hydroxylated monoclinic HfO$_2$(001) surface (7.6 bridging OH/nm²), surface Hf atom (bonded to 6 O, and to Cl of the adsorbate; 1.2 Å below the adsorbate-free surface's top heavy atom) beside the adsorbed product of the step O-H* + Si2Cl6 → O-Si(SiCl3)Cl2* + HCl (SiCl3 = trichlorosilyl), coverage 0.95 per nm² by PBEsol ΔSCF on r2SCAN+rVV10 geometries (remark: its lab check passed, but had no case like this; its calibration, in a metal, may not carry over; the product may have lower forms; less sure for a transition metal in a compound) => Hf 4f7/2 core-level binding energy (CLBE, from the surface's pre-adsorption vacuum level, aligned to one measured peak) 21.35 eV